Calculated properties

Within the RPA on a reaction (on r²SCAN's orbitals), Cs2 Fe1 H8 (space group I-42m, No. 121) (reaction: emptying_H2) is found to have a RPA mean reaction energy for full H2 release of 0.25 eV per molecule.